Calculated properties

Crystal & Space group & Method & Remark & Magnetic moment [μB/atom] \\
\hline
PbBiHg$_2$F$_7$ & Cmcm, orthorhombic & HSE & - & 0.00 \\
SnNbS$_4$ & P$\bar{3}$m1, trigonal & r²SCAN & the magnetic order is undecided & 0.11 \\